With DFT-r2SCAN, we obtain for NbCuS2 in P63/mmc a formation energy relative to the convex hull of 86 meV/atom, a cohesive energy Ec of 4.98 eV per atom and a theoretical density of 5.10 g/cm3.

Calculations on Pd5HfGe in P4/mmm with DFT-r2SCAN yield a Fermi-level density of states g(EF) in the presence of SOC of 0.19 per eV per atom.